First-principles data

1. Sc4Pd15Bi (space group P4/mmm): r2SCAN unscreened Drude plasma energy 3.37 eV, smallest principal value of unscreened ħω_p 2.83 eV, lowest-energy plasmon 9.11 eV, opaque-surface solar absorptance α_sol 44 %, T_vis of a 10 nm film 13 %, width of the photon-energy range with hyperbolic dispersion 0.00 eV
2. Al4IrEuSi2 (space group P4/mmm): r2SCAN unscreened Drude plasma energy 3.19 eV, smallest principal value of unscreened ħω_p 2.70 eV, lowest-energy plasmon 16.45 eV, opaque-surface solar absorptance α_sol 47 %, T_vis of a 10 nm film 24 %, width of the photon-energy range with hyperbolic dispersion 0.00 eV